We ran PBEsol on HSE06 geometries on a N_O-Si_Al pair in theta-Al2O3 (charge +1, spin 1/2, on the Al site with 4 O at a mean 1.77 Å and the O site with 3 Al at a mean 1.79 Å, about C1 symmetry, nucleus: Al with 5 O at 1.87 to 2.00 Å and 1 N at 1.97 Å, 1.97 Å from the atom with the most spin) and found that its quadrupole coupling eQVzz/h of ²⁷Al is 3.86 MHz and its net spin on the atom (in its Voronoi cell) is -0.003 electrons. We ran r2SCAN on HSE06 geometries on a S_N-Zr_Al pair in AlN (charge -1, spin 1/2, about C1 symmetry, nucleus: Al with 3 N at 1.85 to 1.87 Å and 1 S at 2.18 Å, 3.76 Å from the atom with the most spin) (remark: the ground state is unsure) and found that its quadrupole coupling eQVzz/h of ²⁷Al is 8.04 MHz and its net spin on the atom (in its Voronoi cell) is 0.018 electrons.